Simulation summary

Compound  Space group  Theory  Result
tetragonal Sr$_2$Pt$_4$SnGe$_3$  No. 115  r²SCAN  DOS at E$_F$ 0.41 per eV per atom
triclinic C$_{28}$H$_{20}$Fe$_2$N$_4$O$_{20}$Sr  No. 2  r2SCAN+rVV10 shifted to the HSE06 gap  direct optical absorption onset E$_{onset}$ at 1 μm⁻¹ 3.62 eV; calculated E$_{onset}$ − E$_g$ 0.12 eV; direct optical absorption onset E$_{onset}$ at 10 μm⁻¹ 4.84 eV; absorption coefficient at 589 nm from direct transitions 0.00 per μm; ideal PCE at 0.5 μm absorber thickness (direct transitions only) 0.5 %
Y4CO2N  I4/mmm  r²SCAN  quadrupole asymmetry parameter for nitrogen 0.00; magnitude of the N quadrupole coupling constant 0.360 MHz; maximum nitrogen nuclear quadrupole resonance (NQR) frequency 0.270 MHz
tetragonal CH$_{10}$BN$_3$  No. 141  r2SCAN+rVV10 shifted to the HSE06 gap  real part of the refractive index at 589 nm with the electric field perpendicular to c 1.55; RI at 589 nm (along c) 1.63
tetragonal Ir$_2$PdZn$_4$  No. 139  r²SCAN  interband contribution to ε$_2$ at 3 eV 12; interband contribution to ε$_2$ at 5 eV 5.5
hexagonal Ba$_3$MgRh$_2$O$_9$  No. 194  r²SCAN  atomic volume 13.6 Å3/atom
cubic LaRh$_3$C  No. 221  r²SCAN  B$_0$ 192 GPa
tetragonal LaEuPd$_4$P$_4$  No. 123  r²SCAN  minimum P–P interatomic distance 2.21 Å; Pd–P nearest-neighbor distance 2.49 Å; Eu–P nearest-neighbor distance 3.17 Å; La–P nearest-neighbor distance 3.17 Å
rhombohedral CaSn$_3$Cl$_8$  No. 166  r2SCAN with spin–orbit coupling  VB spin splitting 0.00 meV; α (VB spin splitting) 0.00 eV Å; CB spin splitting 0.00 meV; conduction-band spin-splitting coefficient α 0.00 eV Å
rhombohedral Na$_4$RhPu$_3$S$_8$  No. 166  r2SCAN shifted to the HSE06 gap  refractive index extrapolated to infinite wavelength 2.71; electronic part of the relative permittivity (ε$_{el}$) 7.37; refractive index at a wavelength of 589 nm 2.11; Δn (long-wavelength limit) 0.596; birefringence value (Δn) at λ = 589 nm 0.298; direct optical absorption onset E$_{onset}$ at 1 μm⁻¹ 1.48 eV
Ti4W  P21/m  r²SCAN  (ρλ)_max (worst transport axis) 19.9 ×10⁻¹⁶ Ω m²
monoclinic Ti$_8$Ge$_2$Sb  No. 12  r²SCAN  calculated E$_g$ (with SOC) 0.00 eV